{"compound": "alpha-Al2O3", "space_group": "No. 167", "system": "P at the O position (P_{O}), spin state with total moment 0 μB for defect charge +3 and 1 μB for defect charge +2, metastable form of the defect at charge +2", "method": "DD-r2SCAN", "remark": "it has rearranged away from the named sites; one charge is never the lowest (negative U); one vibration describes it poorly; from an extrapolated curve; such barriers missed their lab check, and real ones can be far lower", "classical capture barrier from the configuration-coordinate curves (electron capture at charge +3) [eV]": 2.16}
{"compound": "GaN", "space_group": "P63mc", "system": "wurtzite structure, under a constant hydrostatic pressure of 4 GPa, in tension along [2-1-10], other stresses relaxed, stress and strain counted from the hydrostatic state", "method": "r²SCAN", "strain enthalpy (at 26.2% tensile strain) [meV/atom]": 443.8}
{"compound": "bare TiN(100)", "system": "O atom (bonded to C; 6.2 Å above the adsorbate-free surface's top heavy atom) of intact adsorbed Mo(CO)6, coverage 0.86 per nm²", "method": "r2SCAN on r2SCAN+rVV10 geometries", "Bader charge of O (ground state) [e]": -1.15}
{"compound": "rutile-phase TiO2 containing 1 Be in place of Ti and 2 F in place of O per 8 formula units", "system": "space group Cm, lowest-energy configuration sampled, fully relaxed at zero pressure, a ≤ b in the parent rutile frame", "method": "GGA-PBEsol", "remark": "the same calculation in r2SCAN+rVV10 missed its lab check; the cell is polar, so this may be a frozen ferroelectric's response; undoped rutile TiO2 comes out much too soft", "soft-mode frequency along a [cm-1]": 83, "soft-mode frequency along b [cm-1]": 172, "soft-mode frequency along c [cm-1]": 92, "soft-mode share of the ionic permittivity along a": 0.16, "soft-mode share of the ionic permittivity along b": 0.53, "soft-mode share of the ionic permittivity along c": 0.21}
{"compound": "amorphous indium gallium zinc oxide with an atomic ratio of In:Ga:Zn = 2:2:1", "system": "Ga atom (bonded to 4 O at 1.82 to 1.89 Å) (the higher in coupling of 2 such), pristine structure from quench run 7", "method": "LAK on r2SCAN geometries", "remark": "such values missed their lab check; a learned potential made the glass", "quadrupole coupling C_Q of ⁷¹Ga [MHz]": 15.9}
{"compound": "amorphous InGaZnO4", "system": "In atom (bonded to 6 O; 3.74 Å from the defect) at interstitial H (charge -1; as H on metal; nearest metals Ga at 1.7 Å, Zn at 1.8 Å, Ga at 2.9 Å, Zn at 2.9 Å and Ga at 3.2 Å)", "method": "HSE06 on r2SCAN geometries", "remark": "such values missed their lab check, which had only other elements; a learned potential made the glass; usually not the lowest form at this charge", "quadrupole coupling C_Q of ¹¹⁵In [MHz]": 214}
{"compound": "the aqueous cleavage of the Si-N bond of Si(OH)3-NHSiF3 (a cluster model of silicon nitride) by OH⁻", "system": "3 further explicit waters, etchant at 1 mol/L, associative path", "method": "ωB97M-V/SMD//B3LYP-D4", "remark": "this method missed its lab check; the change with temperature is unreliable; a lower path may exist; ωB97M-V's Si-N barriers are far below those from measured etch rates", "Gibbs energy barrier at 80 °C (largest rise from the reactants or any minimum reached first) [kJ/mol]": 79.6, "log10 of the Eyring rate per bond in s⁻¹ (80 °C, 1 mol/L of etchant)": 1.1}
{"compound": "gaseous Mo(NtBu)2(NH2)", "system": "name: amidobis(tert-butylimido)molybdenum", "method": "ωB97X-D3(BJ)", "zero-point energy [eV]": 7.624}
{"compound": "amorphous indium gallium zinc oxide with an atomic ratio of In:Ga:Zn = 4:2:3", "system": "O atom (bonded to 1 Ga and 2 Zn; 3.32 Å from the defect) at an O vacancy (charge +2; the missing O was bonded to 1 Ga and 2 Zn; nearest metals Zn at 2.0 Å, Ga at 2.1 Å, Zn at 2.3 Å, In at 3.5 Å and Ga at 3.6 Å)", "method": "LAK on r2SCAN geometries", "remark": "such values missed their lab check; a learned potential made the glass", "quadrupole coupling C_Q of ¹⁷O [MHz]": 5.61}
{"compound": "amorphous silicon nitride with excess silicon and 13 at.% incorporated H (SiN:H, simulated as Si52N56H16)", "system": "reaction Si-H + H2O → Si-OH + H2 of one molecule with one Si-H bond, at one 1.48 Å bond picked as typical, with the attacked Si bonded to 1 H, 2 N and 1 Si, and the leaving H to 1 Si, in the product", "method": "r2SCAN+rVV10", "remark": "the glass is a bond-switching model", "Bader charge of the attacked Si [e]": 2.27, "Bader charge of the molecule's O [e]": -1.46}
{"compound": "gaseous VO(OMe)", "system": "name: methoxooxovanadium", "method": "ωB97X-D3(BJ)", "Hirshfeld charge on the V atom [e]": 0.69, "Hirshfeld charge on the lone O on the central V [e]": -0.44, "Hirshfeld charge on the methoxo ligand [e]": -0.25, "Hirshfeld spin population on the V atom": 2.12, "Hirshfeld spin population on the lone O on the central V": -0.13, "Hirshfeld spin population on the methoxo ligand": 0.01}
{"compound": "ZnO", "system": "Na at the Zn position (Na_{Zn}), net charge -1 per defect, number density 1 x 10^20/cm^3, scattering by free charge carriers excluded", "method": "PBEsol (partly with r2SCAN force constants) + T-matrix and Boltzmann transport", "remark": "the same calculation in r2SCAN missed its lab check on dopants that give free carriers; the longest shear waves are probably too slow", "mean phonon-defect scattering rate from the mass change alone (0.5 THz) [ns⁻¹]": 0.0052, "mean phonon-defect scattering rate from the mass change alone (1 THz) [ns⁻¹]": 0.075}